Computed values

tetragonal CoPd7 (I4/mmm), (114) surface, top layer CoPd7, then CoPd7; r2SCAN; surface relaxation Δz of the outer Pd atoms (relative to the slab center, outward positive) -0.01 Å; surface relaxation Δz of the outer Co atoms (relative to the slab center, outward positive) -0.14 Å
rhombohedral LaAlO3, substitutional F on the O site complexed with substitutional N on the O site (F_O–N_O); HSE06; complex binding energy (positive means attraction) for (F_O–N_O)[5+] from F_O[+] + N_O[4+] -0.21 eV; complex binding energy (positive means attraction) for (F_O–N_O)[4+] from F_O[+] + N_O[3+] -0.41 eV; complex binding energy (positive means attraction) for (F_O–N_O)[+] from F_O[+] + N_O[0] 0.13 eV; complex binding energy (positive means attraction) for (F_O–N_O)[0] from F_O[+] + N_O[-] 0.20 eV
rhombohedral ZnAl10O16 (R3m), substitutional F on the O site (F_O), Wyckoff site 9b, x = 0.17, y = 0.83, z = 0.76, growth conditions minimizing the defect formation energy; r²SCAN with HSE06 band edges (remark: further charges may be stable); formation energy for EF in the middle of the band gap 0.33 eV
rhombohedral CdIn4P4Se (R3m), substitutional Y on the Cd site (Y_Cd); r²SCAN+rVV10 with HSE06 band edges; (+/0) donor level below the conduction band 0.01 eV